Relaxed structures from a DFT study of these cases:
- N on Si's site with added H near the interface of pseudomorphic Si0.75Ge0.25 on Si(001)
- N on Si's site near the interface of pseudomorphic Si0.75Ge0.25 on Si(001)

They can include metastable forms and reference structures, such as a clean host or a free molecule. Learned potentials proposed many of the starting structures, and made any amorphous part.

A periodic cell (Ge30HNSi209, charge +1, net moment 1 μB), relaxed in r2SCAN:
241
Lattice="12.174 0 0 0 12.174 0 0 0 32.9198" pbc="T T T"
Si 7.91 0.599 0.69
Si 11.559 1.853 0.696
Si 3.034 3.032 0.714
Si 6.676 4.286 0.694
Ge 10.341 5.474 0.718
Si 1.826 6.684 0.713
Si 5.467 7.926 0.71
Ge 9.117 9.135 0.716
Ge 0.624 10.309 0.694
Si 4.264 11.565 0.719
Ge 0.016 0.028 2.092
Si 3.661 1.218 2.086
Ge 7.312 2.445 2.087
Si 10.971 3.634 2.111
Si 2.41 4.852 2.067
Si 6.108 6.11 2.06
Si 9.753 7.311 2.122
Si 1.234 8.482 2.112
Si 4.86 9.741 2.093
Si 8.476 10.981 2.091
Ge 4.254 5.499 3.446
Si 7.915 6.713 3.442
Si 1.868 0.612 3.475
Si 5.474 1.801 3.469
Si 9.166 3.033 3.482
Si 0.61 4.275 3.466
Si 11.585 7.896 3.479
Si 3.045 9.138 3.472
Si 6.677 10.36 3.467
Ge 10.312 11.571 3.5
Si 3.623 7.323 4.849
Si 7.307 8.524 4.794
Si 10.985 9.715 4.832
Si 2.478 10.978 4.833
Si 6.101 0.011 4.85
Si 9.733 1.249 4.898
Ge 1.223 2.438 4.879
Ge 4.88 3.632 4.886
Ge 8.542 4.883 4.859
Si 0.015 6.08 4.86
Si 7.904 0.652 6.234
Si 1.833 6.685 6.231
Ge 5.494 7.893 6.209
Ge 9.149 9.086 6.205
Ge 0.632 10.371 6.229
Si 4.276 11.62 6.212
Si 11.547 1.831 6.279
Si 3.046 3.052 6.296
Si 6.72 4.261 6.272
Si 10.395 5.468 6.255
Si 0.017 0.033 7.649
Si 3.682 1.229 7.636
Si 7.329 2.456 7.636
Si 10.973 3.658 7.649
Si 2.442 4.882 7.633
Si 6.1 6.068 7.631
Si 9.745 7.256 7.619
Si 1.226 8.504 7.588
Ge 4.903 9.791 7.61
Ge 8.561 10.983 7.616
Si 1.852 0.636 8.997
Si 5.511 1.858 8.998
Si 9.148 3.051 9.025
Si 0.626 4.272 9.014
Si 4.279 5.461 8.988
Si 7.934 6.657 8.978
Ge 11.574 7.923 9.008
Ge 3.024 9.148 9.004
Si 6.74 10.36 9.007
Si 10.395 11.582 9.03
Ge 6.173 0.028 10.395
Si 9.754 1.218 10.38
Si 1.271 2.457 10.369
Si 4.899 3.666 10.374
Si 8.52 4.876 10.386
Si 0.044 6.088 10.396
Ge 3.675 7.277 10.418
Ge 7.358 8.511 10.378
Si 10.978 9.77 10.417
Si 2.402 10.992 10.377
Si 3.074 3.086 11.739
Ge 4.256 11.59 11.749
Si 8.007 0.618 11.833
Ge 11.606 1.8 11.76
Si 6.71 4.271 11.761
Ge 10.356 5.552 11.781
Si 1.821 6.682 11.808
Si 5.539 7.868 11.775
Si 9.174 9.169 11.799
Si 0.631 10.352 11.775
Si 3.666 1.276 13.106
Si 7.346 2.463 13.128
Si 1.258 8.542 13.139
Ge 4.953 9.723 13.14
Ge 10.971 3.667 13.181
Si 2.463 4.87 13.157
Si 6.115 6.074 13.169
Si 9.745 7.394 13.21
Si 8.616 10.954 13.219
Si 0.038 12.135 13.178
Si 1.875 0.629 14.462
Ge 5.497 1.851 14.522
Si 9.107 3.083 14.538
Si 0.658 4.249 14.526
Si 4.271 5.495 14.536
Si 7.929 6.71 14.542
Si 3.089 9.097 14.497
Ge 11.618 8.015 14.624
Si 6.769 10.365 14.556
Si 10.456 11.534 14.634
Si 2.704 11.035 15.69
Si 6.127 0.001 15.903
Ge 9.721 1.23 15.908
Ge 1.24 2.405 15.92
Si 4.871 3.692 15.92
Si 8.513 4.883 15.915
Ge 0.014 6.052 15.931
Si 3.66 7.32 15.91
Si 7.33 8.529 15.908
Si 11.043 9.795 16.188
H 1.034 10.501 16.974
Si 7.896 0.594 17.31
Si 11.588 1.694 17.297
Si 3.055 3.107 17.295
Si 6.69 4.275 17.281
Si 10.334 5.406 17.3
Si 1.802 6.826 17.287
Si 5.486 7.933 17.27
Si 9.119 9.101 17.343
Si 4.302 11.6 17.265
N 0.215 10.227 17.58
Si 3.626 1.237 18.624
Si 7.274 2.432 18.642
Si 2.396 4.948 18.647
Si 6.057 6.095 18.639
Si 1.004 8.697 18.584
Si 4.823 9.749 18.624
Si 12.1 11.908 18.592
Si 10.957 3.557 18.654
Si 9.695 7.237 18.665
Si 8.452 10.926 18.673
Si 1.778 0.513 19.92
Si 2.932 9.194 19.927
Si 5.445 1.823 20.006
Si 9.104 3.018 20.006
Si 0.586 4.251 19.99
Si 4.23 5.492 20.001
Si 7.864 6.676 20.022
Si 11.489 7.91 20.015
Si 6.626 10.334 20.025
Si 10.283 11.502 20.024
Si 1.173 2.38 21.297
Si 3.57 7.334 21.305
Si 6.051 0 21.373
Si 9.718 1.197 21.361
Si 4.835 3.653 21.356
Si 8.491 4.848 21.367
Si 12.151 6.076 21.353
Si 7.259 8.511 21.373
Si 10.898 9.71 21.408
Si 2.409 10.958 21.377
Si 7.888 0.59 22.724
Si 11.544 1.812 22.71
Si 3 3.006 22.684
Si 6.661 4.247 22.724
Si 10.317 5.476 22.716
Si 1.792 6.693 22.712
Si 5.407 7.92 22.697
Si 0.575 10.338 22.729
Si 4.234 11.564 22.736
Si 9.072 9.113 22.756
Si 3.621 1.215 24.086
Si 7.28 2.423 24.081
Si 10.936 3.646 24.07
Si 2.399 4.846 24.052
Si 6.037 6.086 24.061
Si 9.704 7.287 24.096
Si 1.186 8.512 24.087
Si 4.837 9.733 24.087
Si 8.488 10.951 24.103
Si 12.147 12.168 24.087
Si 1.799 0.605 25.448
Si 5.453 1.816 25.442
Si 9.108 3.036 25.437
Si 0.584 4.256 25.436
Si 4.225 5.458 25.425
Si 7.868 6.685 25.438
Si 11.535 7.906 25.449
Si 3.013 9.123 25.446
Si 6.661 10.339 25.454
Si 10.322 11.562 25.452
Si 9.719 1.218 26.81
Si 1.196 2.435 26.806
Si 4.848 3.645 26.8
Si 8.491 4.86 26.799
Si 12.152 6.08 26.806
Si 3.626 7.289 26.794
Si 7.282 8.512 26.807
Si 10.935 9.735 26.81
Si 2.412 10.953 26.808
Si 6.058 12.168 26.81
Si 7.889 0.604 28.167
Si 11.548 1.828 28.171
Si 3.026 3.04 28.166
Si 6.671 4.25 28.167
Si 10.321 5.47 28.161
Si 1.807 6.691 28.165
Si 5.454 7.898 28.158
Si 9.109 9.126 28.169
Si 0.591 10.345 28.169
Si 4.236 11.561 28.173
Si 12.164 0 29.529
Si 3.636 1.218 29.534
Si 7.283 2.427 29.533
Si 10.939 3.653 29.536
Si 2.423 4.869 29.527
Si 6.065 6.078 29.526
Si 9.72 7.296 29.524
Si 1.208 8.52 29.529
Si 4.856 9.727 29.52
Si 8.506 10.956 29.53
Si 1.815 0.608 30.896
Si 5.461 1.823 30.903
Si 9.112 3.037 30.893
Si 0.603 4.263 30.891
Si 4.245 5.476 30.899
Si 7.891 6.693 30.884
Si 11.552 7.904 30.878
Si 3.041 9.122 30.891
Si 6.678 10.345 30.887
Si 10.338 11.571 30.886
Si 8.49 4.865 32.241
Si 0.014 6.096 32.248
Si 7.27 8.514 32.244
Si 10.947 9.735 32.223
Si 2.466 10.959 32.243
Si 9.736 1.218 32.261
Si 1.212 2.438 32.257
Si 4.851 3.652 32.266
Si 3.645 7.303 32.269
Si 6.079 12.168 32.26

A periodic cell (Ge30HNSi209, charge +1, net moment 1 μB), relaxed in r2SCAN:
241
Lattice="12.174 0 0 0 12.174 0 0 0 32.9198" pbc="T T T"
Si 7.915 0.596 0.69
Si 11.563 1.85 0.694
Si 3.037 3.03 0.712
Si 6.681 4.284 0.692
Ge 10.344 5.471 0.718
Si 1.829 6.682 0.712
Si 5.471 7.924 0.708
Ge 9.122 9.131 0.716
Ge 0.629 10.306 0.693
Si 4.27 11.563 0.717
Ge 0.014 0.021 2.091
Si 3.661 1.212 2.083
Ge 7.311 2.439 2.086
Si 10.971 3.627 2.11
Si 2.409 4.846 2.066
Si 6.107 6.104 2.059
Si 9.751 7.304 2.123
Si 1.231 8.476 2.112
Si 4.858 9.735 2.09
Si 8.473 10.972 2.091
Ge 4.253 5.487 3.444
Si 7.914 6.699 3.443
Si 1.867 0.599 3.471
Si 5.473 1.788 3.465
Si 9.166 3.018 3.48
Si 0.608 4.263 3.466
Si 11.583 7.883 3.481
Si 3.044 9.126 3.471
Si 6.673 10.342 3.467
Ge 10.309 11.556 3.499
Si 3.616 7.307 4.848
Si 7.296 8.502 4.799
Si 10.975 9.697 4.833
Si 2.471 10.962 4.83
Si 6.093 12.166 4.845
Si 9.724 1.23 4.897
Ge 1.219 2.421 4.875
Ge 4.875 3.615 4.882
Ge 8.537 4.865 4.859
Si 0.007 6.064 4.863
Si 7.894 0.624 6.231
Si 1.829 6.663 6.231
Ge 5.484 7.862 6.218
Ge 9.137 9.063 6.208
Ge 0.625 10.349 6.226
Si 4.269 11.597 6.208
Si 11.542 1.805 6.271
Si 3.043 3.027 6.293
Si 6.715 4.234 6.27
Si 10.386 5.446 6.258
Si 0.007 0.007 7.645
Si 3.673 1.202 7.635
Si 7.311 2.421 7.632
Si 10.964 3.626 7.641
Si 2.438 4.855 7.629
Si 6.086 6.027 7.64
Si 9.724 7.231 7.625
Si 1.214 8.479 7.586
Ge 4.891 9.767 7.607
Ge 8.542 10.956 7.621
Si 1.843 0.602 8.993
Si 5.497 1.822 9.005
Si 9.136 3.008 9.005
Si 0.622 4.235 9
Si 4.27 5.402 9.003
Si 7.91 6.63 8.99
Ge 11.56 7.891 9.004
Ge 3.015 9.117 9
Si 6.718 10.334 9.015
Si 10.383 11.551 9.025
Si 9.737 1.183 10.373
Si 1.263 2.423 10.363
Si 4.867 3.599 10.413
Si 8.497 4.822 10.363
Si 0.03 6.044 10.375
Ge 3.675 7.239 10.401
Ge 7.322 8.487 10.395
Si 10.96 9.738 10.412
Si 2.391 10.958 10.376
Ge 6.145 12.169 10.414
Ge 11.596 1.771 11.737
Ge 10.335 5.486 11.742
Si 7.993 0.587 11.832
Si 3.039 2.984 11.796
Si 6.701 4.224 11.76
Si 1.827 6.618 11.766
Si 5.501 7.848 11.803
Si 9.152 9.143 11.795
Si 0.62 10.31 11.766
Ge 4.227 11.55 11.774
Si 7.323 2.42 13.138
Si 2.459 4.824 13.145
Si 9.716 7.321 13.148
Si 1.265 8.469 13.084
Si 3.586 1.157 13.213
Ge 10.954 3.623 13.169
Si 6.119 6.039 13.156
Ge 4.896 9.695 13.193
Si 8.589 10.929 13.225
Si 0.015 12.109 13.151
Ge 5.469 1.795 14.532
Si 9.095 3.042 14.539
Si 0.655 4.196 14.501
Si 4.29 5.432 14.507
Si 7.929 6.687 14.531
Ge 11.611 7.887 14.492
Si 3.025 9.029 14.533
Si 1.77 0.459 14.6
Si 6.743 10.34 14.567
Si 10.457 11.507 14.605
Ge 9.691 1.188 15.923
Ge 1.216 2.375 15.927
Si 4.875 3.652 15.918
Si 8.521 4.869 15.906
Ge 0.039 6.009 15.902
Si 3.728 7.253 15.88
Si 7.409 8.535 15.905
Si 6.006 12.109 15.928
Si 11.217 9.697 15.984
Si 2.265 10.721 15.965
N 0.743 9.96 16.983
Si 1.893 6.688 17.236
Si 7.823 0.579 17.303
Si 11.508 1.889 17.311
Si 3.061 3.056 17.288
Si 6.696 4.27 17.272
Si 10.326 5.489 17.282
Si 5.543 7.927 17.254
Si 9.264 9.168 17.29
Si 4.13 11.499 17.284
H 0.481 10.782 17.59
Si 1.198 8.619 18.381
Si 3.636 1.216 18.634
Si 7.285 2.442 18.64
Si 6.093 6.099 18.631
Si 9.732 7.316 18.64
Si 4.883 9.734 18.628
Si 8.523 10.962 18.644
Si 10.925 3.704 18.674
Si 2.44 4.885 18.651
Si 12.07 0.274 18.859
Si 11.589 8.01 19.89
Si 2.98 9.198 19.892
Si 5.462 1.834 19.999
Si 9.102 3.061 20.012
Si 0.603 4.303 20
Si 4.261 5.505 19.995
Si 7.904 6.716 20.001
Si 6.695 10.354 20
Si 1.84 0.677 20.052
Si 10.286 11.603 20.062
Si 0.018 6.172 21.305
Si 3.595 7.354 21.299
Si 2.42 10.979 21.348
Si 6.083 0.014 21.358
Si 9.703 1.267 21.408
Si 1.209 2.503 21.398
Si 4.859 3.674 21.358
Si 8.508 4.896 21.363
Si 7.292 8.537 21.363
Si 10.956 9.761 21.351
Si 7.883 0.633 22.748
Si 11.556 1.859 22.736
Si 3.046 3.086 22.742
Si 6.682 4.283 22.723
Si 10.356 5.533 22.681
Si 1.817 6.735 22.709
Si 5.434 7.949 22.685
Si 9.125 9.145 22.714
Si 0.6 10.373 22.718
Si 4.252 11.58 22.712
Si 12.167 0.024 24.084
Si 3.643 1.237 24.077
Si 7.285 2.465 24.096
Si 10.955 3.704 24.069
Si 2.426 4.912 24.086
Si 6.054 6.119 24.06
Si 9.732 7.325 24.078
Si 1.208 8.549 24.083
Si 4.857 9.759 24.078
Si 8.518 10.973 24.083
Si 1.821 0.629 25.443
Si 5.463 1.843 25.449
Si 9.126 3.076 25.433
Si 0.602 4.291 25.443
Si 4.251 5.506 25.446
Si 7.893 6.716 25.424
Si 11.556 7.933 25.443
Si 3.035 9.153 25.444
Si 6.689 10.359 25.439
Si 10.342 11.585 25.445
Si 6.08 0.013 26.802
Si 9.736 1.245 26.799
Si 1.211 2.458 26.802
Si 4.855 3.671 26.804
Si 8.503 4.891 26.797
Si 12.165 6.11 26.81
Si 3.643 7.327 26.807
Si 7.298 8.535 26.8
Si 10.951 9.757 26.807
Si 2.43 10.977 26.806
Si 7.908 0.624 28.159
Si 11.562 1.844 28.166
Si 3.036 3.06 28.168
Si 6.684 4.27 28.165
Si 10.333 5.491 28.162
Si 1.821 6.713 28.169
Si 5.475 7.923 28.163
Si 9.124 9.143 28.165
Si 0.606 10.362 28.166
Si 4.256 11.578 28.168
Si 0 0.014 29.525
Si 3.648 1.232 29.53
Si 7.294 2.442 29.528
Si 10.948 3.666 29.532
Si 2.429 4.885 29.529
Si 6.074 6.094 29.526
Si 9.728 7.313 29.525
Si 1.216 8.537 29.531
Si 4.869 9.746 29.523
Si 8.518 10.972 29.525
Si 1.826 0.615 30.892
Si 5.472 1.833 30.899
Si 9.121 3.044 30.89
Si 0.609 4.271 30.891
Si 4.253 5.485 30.898
Si 7.9 6.701 30.884
Si 11.56 7.913 30.879
Si 3.052 9.131 30.89
Si 6.691 10.356 30.886
Si 10.349 11.578 30.884
Si 8.494 4.869 32.239
Si 0.016 6.101 32.248
Si 7.275 8.519 32.242
Si 10.951 9.739 32.223
Si 2.471 10.964 32.242
Si 6.085 0.001 32.259
Si 9.74 1.221 32.259
Si 1.217 2.441 32.254
Si 4.855 3.657 32.264
Si 3.648 7.308 32.269

A periodic cell (Ge30HNSi209, charge +1, net moment 1 μB), relaxed in r2SCAN:
241
Lattice="12.174 0 0 0 12.174 0 0 0 32.9198" pbc="T T T"
Si 7.915 0.604 0.691
Si 11.564 1.859 0.693
Si 3.04 3.037 0.711
Si 6.682 4.291 0.691
Ge 10.345 5.479 0.713
Si 1.832 6.688 0.707
Si 5.472 7.93 0.706
Ge 9.123 9.14 0.715
Ge 0.631 10.313 0.691
Si 4.27 11.569 0.714
Ge 0.003 0.03 2.091
Si 3.651 1.22 2.084
Ge 7.3 2.449 2.09
Si 10.958 3.639 2.11
Si 2.399 4.855 2.065
Si 6.098 6.113 2.06
Si 9.742 7.313 2.123
Si 1.222 8.484 2.11
Si 4.85 9.742 2.091
Si 8.463 10.982 2.094
Ge 4.242 5.499 3.445
Si 7.903 6.714 3.446
Si 1.853 0.614 3.471
Si 5.459 1.801 3.469
Si 9.152 3.035 3.485
Si 0.592 4.282 3.464
Si 11.572 7.899 3.48
Si 3.031 9.137 3.47
Si 6.661 10.355 3.471
Ge 10.297 11.574 3.503
Si 7.275 8.518 4.808
Si 10.954 9.714 4.838
Si 2.446 10.976 4.83
Si 6.071 0.008 4.854
Si 9.701 1.25 4.906
Ge 1.188 2.441 4.874
Ge 4.85 3.629 4.889
Ge 8.511 4.884 4.87
Si 12.158 6.084 4.868
Si 3.593 7.32 4.851
Si 7.869 0.647 6.241
Si 1.803 6.685 6.238
Ge 5.458 7.877 6.223
Ge 9.117 9.085 6.216
Ge 0.601 10.37 6.231
Si 4.239 11.613 6.209
Si 11.516 1.834 6.281
Si 3.004 3.055 6.291
Si 6.685 4.255 6.28
Si 10.362 5.472 6.268
Si 3.617 1.227 7.624
Si 7.281 2.448 7.648
Si 2.395 4.881 7.645
Si 9.689 7.257 7.641
Si 1.18 8.503 7.596
Ge 4.847 9.783 7.614
Ge 8.509 10.98 7.634
Si 12.144 0.032 7.652
Si 10.936 3.659 7.659
Si 6.04 6.045 7.657
Si 1.801 0.628 9.004
Si 5.431 1.859 8.98
Si 9.109 3.046 9.026
Si 0.586 4.271 9.033
Si 4.215 5.436 9.028
Si 7.867 6.652 8.997
Ge 11.53 7.919 9.02
Ge 2.974 9.142 9.02
Si 6.676 10.352 9.014
Si 10.351 11.58 9.039
Ge 6.051 0.032 10.37
Si 9.704 1.218 10.39
Si 1.216 2.446 10.386
Si 4.808 3.62 10.418
Si 8.467 4.865 10.392
Si 12.169 6.091 10.418
Ge 3.608 7.273 10.445
Ge 7.256 8.502 10.403
Si 10.918 9.766 10.43
Si 2.33 10.985 10.394
Si 6.645 4.256 11.748
Si 7.883 0.643 11.757
Ge 11.565 1.794 11.783
Si 2.993 3.002 11.821
Ge 10.3 5.552 11.79
Si 1.765 6.686 11.848
Si 5.438 7.885 11.839
Si 9.094 9.154 11.778
Si 0.568 10.341 11.802
Ge 4.174 11.571 11.778
Si 7.262 2.455 13.118
Si 8.416 10.972 13.091
Si 3.53 1.161 13.235
Ge 10.927 3.675 13.197
Si 2.415 4.852 13.17
Si 6.067 6.055 13.159
Si 9.689 7.401 13.216
Si 1.188 8.547 13.198
Ge 4.785 9.729 13.238
Si 12.128 12.121 13.212
Si 10.197 11.59 14.436
Ge 5.433 1.813 14.531
Si 9.035 3.098 14.516
Si 4.249 5.458 14.527
Si 7.875 6.695 14.528
Si 6.673 10.353 14.545
Si 0.618 4.273 14.552
Si 1.753 0.447 14.668
Ge 11.519 8.082 14.652
Si 2.94 9.125 14.662
Ge 9.647 1.244 15.852
Ge 1.212 2.405 15.924
Si 4.857 3.672 15.923
Si 8.5 4.893 15.912
Si 3.637 7.267 15.901
Si 7.215 8.495 15.874
Si 6.058 12.148 15.92
Ge 0 6.114 15.951
Si 10.72 9.973 16.01
Si 2.323 10.831 16.232
Si 11.583 1.55 17.219
Si 7.865 0.567 17.293
Si 3.058 3.083 17.304
Si 6.694 4.26 17.276
Si 10.356 5.363 17.293
Si 1.843 6.799 17.309
Si 5.439 7.904 17.273
Si 8.99 9.064 17.259
Si 4.268 11.566 17.319
N 1.207 10.362 17.578
Si 11.843 11.295 17.712
Si 1.334 8.813 18.512
Si 7.329 2.429 18.633
Si 11.018 3.468 18.612
Si 6.105 6.094 18.634
Si 9.77 7.267 18.599
Si 8.459 10.892 18.64
Si 3.717 1.26 18.653
Si 2.446 4.932 18.653
Si 4.896 9.74 18.661
H 0.794 0.336 19.285
Si 10.454 11.408 19.768
Si 11.649 8.001 19.852
Si 5.532 1.841 20.02
Si 9.176 3.002 19.979
Si 0.634 4.237 19.973
Si 4.293 5.487 20.009
Si 7.952 6.687 19.985
Si 3.09 9.156 20.026
Si 6.693 10.329 20.041
Si 1.992 0.671 20.111
Si 9.867 1.122 21.209
Si 8.571 4.852 21.331
Si 0.049 6.135 21.25
Si 10.992 9.72 21.31
Si 6.125 0.003 21.374
Si 1.289 2.484 21.403
Si 4.913 3.667 21.371
Si 3.682 7.31 21.365
Si 7.339 8.502 21.367
Si 2.503 10.964 21.406
Si 8.025 0.574 22.646
Si 11.605 1.81 22.675
Si 6.754 4.26 22.712
Si 10.405 5.511 22.655
Si 1.844 6.697 22.692
Si 5.514 7.909 22.727
Si 9.177 9.126 22.702
Si 0.632 10.352 22.699
Si 3.105 3.074 22.755
Si 4.319 11.575 22.76
Si 7.379 2.409 24.028
Si 10.992 3.661 24.02
Si 0.029 0.003 24.066
Si 3.691 1.23 24.099
Si 2.463 4.895 24.086
Si 6.125 6.081 24.079
Si 9.778 7.301 24.06
Si 1.236 8.524 24.061
Si 4.912 9.734 24.095
Si 8.566 10.95 24.065
Si 1.852 0.613 25.438
Si 5.545 1.823 25.419
Si 9.175 3.055 25.409
Si 0.63 4.258 25.421
Si 4.295 5.489 25.441
Si 7.952 6.698 25.431
Si 11.593 7.913 25.433
Si 3.066 9.131 25.43
Si 6.742 10.349 25.44
Si 10.382 11.569 25.435
Si 6.118 0.001 26.798
Si 9.768 1.229 26.788
Si 1.236 2.44 26.795
Si 4.906 3.649 26.783
Si 8.546 4.866 26.789
Si 0.017 6.083 26.792
Si 3.675 7.312 26.799
Si 7.339 8.521 26.798
Si 10.981 9.741 26.797
Si 2.455 10.958 26.795
Si 3.074 3.045 28.147
Si 7.939 0.619 28.156
Si 11.588 1.834 28.163
Si 6.718 4.264 28.157
Si 10.366 5.476 28.158
Si 1.847 6.696 28.154
Si 5.504 7.919 28.154
Si 9.157 9.136 28.165
Si 0.632 10.35 28.16
Si 4.283 11.57 28.156
Si 0.017 0.004 29.521
Si 3.665 1.223 29.521
Si 7.313 2.437 29.524
Si 10.968 3.655 29.531
Si 2.454 4.871 29.514
Si 6.094 6.089 29.517
Si 9.748 7.302 29.52
Si 1.234 8.523 29.52
Si 4.888 9.742 29.515
Si 8.537 10.967 29.523
Si 1.84 0.613 30.887
Si 5.486 1.832 30.894
Si 9.136 3.044 30.889
Si 0.631 4.266 30.883
Si 4.27 5.484 30.89
Si 7.915 6.702 30.879
Si 11.576 7.91 30.875
Si 3.066 9.128 30.881
Si 6.705 10.358 30.883
Si 10.364 11.578 30.883
Si 8.497 4.871 32.237
Si 0.024 6.098 32.242
Si 7.279 8.521 32.239
Si 10.956 9.738 32.22
Si 2.475 10.963 32.237
Si 6.089 0.003 32.257
Si 9.744 1.222 32.259
Si 1.223 2.441 32.253
Si 4.86 3.658 32.26
Si 3.654 7.307 32.262
